DFT results

Crystal & Space group & System & Theory & Remark & Isotropic ¹⁹⁵Pt hyperfine coupling constant A_iso [MHz] \\
\hline
wurtzite AlN & P63mc & Pt on Al's site, charge +2, spin 1/2, about Cs symmetry, nucleus: Pt with 4 N at 1.97 to 2.03 Å, part of the defect and with the most spin & PBEsol on HSE06 geometries & transition-metal guests' couplings missed their lab check; much of the isotropic part may be the PAW potential's error; the orbital term is left out, and may be large & -533 \\
GaAs & - & platinum at the gallium position, charge -2, spin 1/2, about Cs symmetry, nucleus: Pt with 4 As at 2.41 to 2.42 Å, part of the defect and with the most spin & PBEsol on HSE06 geometries & transition-metal guests' couplings missed their lab check; much of the isotropic part may be the PAW potential's error; the orbital term is left out, and may be large & -10.1 \\